DFT results

BiInO3 (Pna21) by PBEsol -> theoretical Eg 2.84 eV
Na2PtI6 (R-3) by rVV10 -> V/N 35.0 Å³ per atom
Li2TiTeO6 (R3) by r²SCAN+D3(BJ)-ATM (remark: doubtful) -> effective mass of electrons 1.25 mₑ
Cu2O (Pn-3m), +1.5% shear deformation between [110] and [001] by SOGGA (remark: without LO-TO splitting) -> top zone-centre optical mode 663 cm⁻¹; vs measured: unstrained Cu2O (Pn-3m): highest zone-centre phonon = 79 meV (Γ4- (Γ15-) mode)